{"compound": "(101)-oriented alpha-cristobalite SiO2 with 4.9 Q3 Si-OH surface sites per nm²", "system": "band of the symmetric C-H stretch of CH3 bonded to O (3 modes per cell) at the reacting site before the step O-Hf(OMe)3* → O-HfH(OMe)2* + H2C=O (earlier: Hf(OMe)4 monomer binds at O-H and loses OMe as MeOH), 1.6 nm² surface cell", "method": "PBEsol", "mean length of the bonds involved in the stretch [angstrom]": 1.106}
{"compound": "reaction Ir(C2H4)(acac)* → Ir(acac)* + C2H4* on Ir(100)", "system": "acac: acetylacetonate", "method": "rev-vdW-DF2", "remark": "this method missed its lab check", "energy barrier for the surface reaction from the adsorbed initial state [eV]": 1.31}
{"compound": "Al2O3/Si(001)", "system": "Al atom (bonded to 4 O at 1.75 to 1.79 Å; 3.2 Å from the defect's centre; 1.7 Å into the amorphous Al2O3 from the interface) at a Si dangling bond (backed by two Si and one O) with P in place of the Si (charge -1; spin moment 1 μB; 0.8 Å into the Si from the interface) in a stack", "method": "PBEsol ΔSCF on HSE06 geometries", "remark": "atoms' shifts narrowly missed their lab check; one small model of the interface; includes a wider rearrangement of the stack; the frozen core made Al's shifts 12% off in test molecules", "initial-state part of the defect-induced Al 2p BE shift (same atom, with vs. without the defect) [eV]": -0.25, "core-hole screening contribution to the Al 2p shift with respect to the same atom in the absence of the defect [eV]": -0.23}
{"compound": "wurtzite zinc oxide", "system": "substitutional strontium on the zinc site (Sr_Zn), uncharged defects, concentration 1×10^20 cm^-3", "method": "HSE06 (partly with r²SCAN force constants) + T-matrix and Boltzmann transport", "remark": "the same calculation in r2SCAN missed its lab check; the longest shear waves are probably too slow", "average inverse relaxation time for phonon-defect scattering at 0.5 THz [ns⁻¹]": 0.088, "average inverse relaxation time for phonon-defect scattering at 1 THz [ns⁻¹]": 1.6}